Cu2ZrTeSeS (C2/m)
functional: r2SCAN
closest Cu–S contact distance: 2.28 Å
closest Cu–Se contact distance: 2.38 Å
closest Cu–Te contact distance: 2.51 Å
closest Zr–Se contact distance: 2.67 Å